compound & symmetry & system & theory & remark & result \\
\hline
MnCr5Ta6 & Immm, No. 71 & (001)-oriented surface, 6.5 Å slab & rMS-RPBEl & doubtful & near-E_F spin polarization -27.21 % \\
CaCr2B6 & Immm & Fe substituting for Cr, 1 in 6 & MS1 & doubtful & near-E_F spin polarization 1.76 %; total spin moment per cell 2.543 Bohr magnetons; highest spin moment of any atom 1.209 Bohr magnetons \\
Pt6MoCr & P-6m2, No. 187 & - & PBEsol & - & near-E_F spin polarization 30.13 %; G_Hill 92.71 GPa; VRH Young's modulus 250.1 GPa; maximum phonon frequency at Γ (simulation cell) 203.9 1/cm; Poisson's ratio (Voigt–Reuss–Hill average) 0.349; longitudinal acoustic velocity (polycrystalline average) 4.636 km/s \\
V2Fe3Si & P63/mmc & Nb substituting for V, 1 in 12 & r2SCAN & doubtful: the cells may be in different spin or electronic states, so their differences needn't come from the stated change & near-E_F spin polarization 35.25 %; total spin moment per cell 35.36 Bohr magnetons; highest spin moment of any atom 2.065 Bohr magnetons \\
Ni3Ag3TeO8 & C2/m, No. 12 & - & HSE06 & doubtful: the average over energy may be far from the value at the Fermi level itself, and can even change the other way & near-E_F spin polarization 97.24 % \\
TiRuCoGe & F-43m & neutral Ge-on-Co antisite, 32-atom cell & PBEsol & doubtful: the cells may be in different spin or electronic states, so their differences needn't come from the stated change & near-E_F spin polarization 32.93 %; total spin moment per cell 6.996 Bohr magnetons \\
LaNiO3 & R-3c & Ca substituting for La, 1 in 8 & HSE06 & - & near-E_F spin polarization 100 %; total spin moment per cell 7 Bohr magnetons; highest spin moment of any atom 1.161 Bohr magnetons \\
Hf5Si3 & P63/mcm & Fe substituting for Si, 16.7% Fe & r2SCAN & - & near-E_F spin polarization 2.71 % \\
MnNi2 & - & (001) film, about 11 Å thick ({100} on the underlying cubic axes), with Co for the outermost Mn & BEEF-vdW & - & near-E_F spin polarization -61.29 %; highest spin moment of any atom 3.330 Bohr magnetons \\
MnCu2In & Fm-3m & (110) surface, 8.6 Å film & SCAN+rVV10 & doubtful & near-E_F spin polarization -28.52 % \\
CoCu2Ba2O2S2 & I4/mmm, No. 139 & neutral interstitial helium atom, supercell size: 36 atoms & r2SCAN+rVV10 & doubtful & near-E_F spin polarization -33.73 %; total spin moment per cell 10.84 Bohr magnetons \\
Co4MoNb & P-6m2, No. 187 & iridium replacing cobalt (site 2 of 3), 1 of 24 replaced & r2SCAN & - & near-E_F spin polarization -31.85 %; total spin moment per cell 42.1 Bohr magnetons; highest spin moment of any atom 1.847 Bohr magnetons \\